DFT results

Formula & System & Theory & Remark & Result \\
\hline
otherwise H-passivated (110) surface of Si & band of the bend of SiH bonded to three Si (mixed with the rock of BH2 bonded to Si; 7 modes per cell) at the reacting site after the step BH3(g) → BH2* + H* (at two bonded surface atoms (bare Si and bare Si)), 1.3 nm² supercell & r²SCAN+rVV10 & the product may have lower forms & harmonic band position averaged over modes with intensities as weights 631 cm⁻¹; harmonic band position after H → D exchange 480 cm⁻¹ \\
amorphous SiO2 with 4.1 OH per nm² & band of the Si-O stretch of O bonded to two Si (mixed with the O-Si stretch of SiH3 bonded to O; umbrella of SiH3 bonded to O; one mode per cell) at the reacting site before the step O-H* + O-SiH3* → (O)2SiH2* + H2 (earlier: SiH3(NiPr2) binds at O-H and loses NiPr2 as HNiPr2), 1.5 nm² cell & r²SCAN+rVV10 & such values missed their lab check in r2SCAN+rVV10; one small patch, and a learned potential made the glass & harmonic vibrational wavenumber ν̃ 1076 cm⁻¹; harmonic band position after H → D exchange 1068 cm⁻¹ \\
hydroxylated m-HfO2(-111) (2.3 terminal OH and 2.3 μ-OH per nm²) & band of the bend of OH bonded to two Hf (the lower in wavenumber of 2 such; 2 modes per cell) at the reacting site before the step O-H* + HfCl4 → O-HfCl3* + HCl, 1.3 nm² supercell & r²SCAN+rVV10 & such values missed their lab check in r2SCAN+rVV10 & harmonic band position averaged over modes with intensities as weights 937 cm⁻¹; harmonic band position after H → D exchange 682 cm⁻¹ \\
β-Si3N4(0001) (NH2: 6.0 nm⁻², NH: 6.0 nm⁻²) & band of the rock of NH2 bonded to Mo (one mode per cell) at the reacting site after the step N-MoF5* + NH3 → N-MoF4(NH2)* + HF (earlier: MoF6 binds at N-H and loses F as HF; one surface proton had also moved), 1.5 nm² supercell & rev-vdW-DF2 & such values missed their lab check in r2SCAN+rVV10; the product may have lower forms & harmonic vibrational wavenumber ν̃ 698 cm⁻¹ \\